DFT results

α-cristobalite SiO2(101) with 4.9 single silanols per nm², reaction O-H* + Mn(MeCp)(CO)3 → O-Mn(CO)3* + MeCpH (first ligand exchange), 1.63 nm² cell; transition-state theory on rev-vdW-DF2//r2SCAN+rVV10 (remark: r2SCAN+rVV10 missed its lab check on barriers; a higher saddle may lie on the way; the products lie above the transition state); log10 of the rate constant of crossing the barrier in s⁻¹ (from the adsorbed state, 100 °C): -13.6; log10 of the rate constant of crossing the barrier in s⁻¹ (from the adsorbed state, 200 °C): -7.9; log10 of the rate constant of crossing the barrier in s⁻¹ (from the adsorbed state, 300 °C): -4.2; log10 of the rate constant of crossing the barrier in s⁻¹ (from the adsorbed state, 400 °C): -1.6